Computed values

According to HSE06 + spin-orbit coupling, electrons in the conduction band of Sr₂O(CN₂) in R-3m, rhombohedral has a Seebeck coefficient S at T = 300 K and doping concentration 1e+18 cm⁻³ of -585 μV/K, a Seebeck coefficient S at T = 300 K and doping concentration 1e+19 cm⁻³ of -388 μV/K, a Seebeck coefficient S at T = 300 K and doping concentration 1e+20 cm⁻³ of -200 μV/K and a Seebeck coefficient S at T = 300 K and doping concentration 1e+21 cm⁻³ of -66 μV/K.

At the HSE06 + spin-orbit coupling level, holes in Ag2HgSnTeS3 in Cm shows a Seebeck coefficient S at T = 300 K and doping concentration 1e+18 cm⁻³ of 572 μV/K, a Seebeck coefficient S at T = 300 K and doping concentration 1e+19 cm⁻³ of 375 μV/K, a Seebeck coefficient S at T = 300 K and doping concentration 1e+20 cm⁻³ of 191 μV/K and a Seebeck coefficient S at T = 300 K and doping concentration 1e+21 cm⁻³ of 51 μV/K.

At the HSE06 + spin-orbit coupling level, electrons in NaInSe2 in R-3m shows a Seebeck coefficient S at T = 300 K and doping concentration 1e+18 cm⁻³ of -459 μV/K, a Seebeck coefficient S at T = 300 K and doping concentration 1e+19 cm⁻³ of -265 μV/K, a Seebeck coefficient S at T = 300 K and doping concentration 1e+20 cm⁻³ of -102 μV/K and a Seebeck coefficient S at T = 300 K and doping concentration 1e+21 cm⁻³ of -26 μV/K.

At the r²SCAN + spin-orbit coupling level, holes in TbIrSi3 in I4mm (remark: The undoped crystal's own electrons and holes change the coefficient by 10 μV/K or more up to 10²¹ per cm³ at 300 K, up to 10²¹ at 600 K and up to 10²¹ at 900 K, and the second set's often at heavier doping and lower temperature too. Those values hang on the overlap, and on giving electrons and holes the same relaxation time. In the DFT code and without spin-orbit coupling, HSE06 gives these bands no gap) shows a Seebeck coefficient S at T = 300 K and doping concentration 1e+18 cm⁻³ of 2 μV/K, a Seebeck coefficient S at T = 300 K and doping concentration 1e+19 cm⁻³ of 2 μV/K, a Seebeck coefficient S at T = 300 K and doping concentration 1e+20 cm⁻³ of 2 μV/K and a Seebeck coefficient S at T = 300 K and doping concentration 1e+21 cm⁻³ of 3 μV/K.